Al2InGaSb4 (P-42m)
functional: revPBE+D3(BJ)
remark: doubtful: it includes the strain energy of another functional's geometry
ΔH$_{mix}$ relative to Al$_3$InSb$_4$ (P-43m) and InGa$_3$Sb$_4$ (P-43m): 1.872 meV per atom